- gallium aluminum nitride (GaAl4N5) (Immm), uniaxial strain ∥ [010]: -1.5%: PET-OMat-S (machine-learned potential) strain energy 1.720 meV per atom, uniaxial normal stress (compression negative) -4.422 GPa
- tin disulfide (SnS2) (R-3m), uniaxial strain ∥ [1-100]: +4.5%: rVV10 strain energy 13.77 meV per atom, uniaxial normal stress (compression negative) 4.043 GPa
- Si3Ge2Sn (P3m1), uniaxial strain ∥ [0001]: -2.4%: SCAN+rVV10 strain energy 6.706 meV per atom, uniaxial normal stress (compression negative) -4.029 GPa
- HP-Bi2O3 (P31c), +0.8% biaxial strain in the (0001) plane: r2SCAN meta-GGA strain energy 0.719 meV per atom, average of the two in-plane principal stresses (tension taken as positive) 0.866 GPa
- B1 magnesium oxide, uniaxial strain ∥ [111]: +1.5%: WC strain energy 2.149 meV per atom, uniaxial normal stress (compression negative) 4.945 GPa
- full-Heusler Co2FeAl, uniaxial strain ∥ [111]: +1.5%: SevenNet-0 (machine-learned potential) strain energy 1.858 meV per atom, uniaxial normal stress (compression negative) 3.348 GPa
- cesium lithium copper bromide (CsLiCu2Br4) (I222), uniaxial strain ∥ [100]: +1%: DFT (PBEsol) strain energy 0.133 meV per atom, uniaxial normal stress (compression negative) 0.139 GPa
- cooperite (platinum(II) sulfide), uniaxial strain ∥ [100]: -0.5%: BEEF-vdW strain energy 0.235 meV per atom, uniaxial normal stress (compression negative) -0.724 GPa
- AlBN2 (P-4m2), biaxially strained by -1% in the (001) plane: r2SCAN meta-GGA strain energy 2.978 meV per atom, average of the two in-plane principal stresses (tension taken as positive) -5.593 GPa
- beryllium zinc selenide (BeZnSe2) (P3m1), uniaxial strain ∥ [0001]: -1.5%: r2SCAN meta-GGA strain energy 2.098 meV per atom, uniaxial normal stress (compression negative) -2.235 GPa
- antiperovskite Sr3SnO (Pm-3m), +1.6% uniaxial strain along [001]: MACE-MPA-0+D3(BJ) (machine-learned potential) strain energy 1.738 meV per atom, uniaxial normal stress (compression negative) 1.292 GPa
- In2AlNAs2 (I-4m2), biaxially strained by +0.5% in the (001) plane: r2SCAN meta-GGA strain energy 0.352 meV per atom, average of the two in-plane principal stresses (tension taken as positive) 0.555 GPa
- ZnO (F-43m), +3.38% shear strain between [001] and [110]: PBEsol+D3(BJ) strain energy 2.564 meV per atom, τ_shear 2.072 GPa
- AlAs (P42/mnm), -3.6% uniaxial strain along [110]: r2SCAN meta-GGA strain energy 7.315 meV per atom, uniaxial normal stress (compression negative) -2.639 GPa
- Zn2STe (P-4m2), uniaxial strain ∥ [001]: -0.8%: PET-OMAD-S+D3(BJ) (machine-learned potential) strain energy 0.266 meV per atom, uniaxial normal stress (compression negative) -0.443 GPa
- Ca2PdAu intermetallic (Fm-3m), biaxially strained by -0.5% in the (110) plane: PET-OMat-S (machine-learned potential) strain energy 0.294 meV per atom, average of the two in-plane principal stresses (tension taken as positive) -0.415 GPa